First-principles data

At the MACE-MPA-0+D3(BJ) (machine-learned potential) level, Ba5Bi2O2 (space group C2/m) shows a volume per atom of 34.6 A^3/atom.